Calculated properties

Compound & Symmetry & System & Method & Density of states within about 0.4 eV of the Fermi energy [states/eV per atom] \\
\hline
PdPt3GeSi3 & #6 & neutral vacancy on the germanium sublattice, 32-atom cell & GGA-PBEsol & 0.241 \\
Ti4C3N & #221 & neutral oxygen interstitial, 32-atom cell & GGA-PBE & 0.247 \\
NiCoSi4 & #59 & gallium dopant on a silicon site (10-fold site), 1 in 16 & GGA-PBEsol & 0.229 \\
CsCl-type AuMg & - & neutral gold-on-magnesium antisite, 32-atom cell & PW91 & 0.298 \\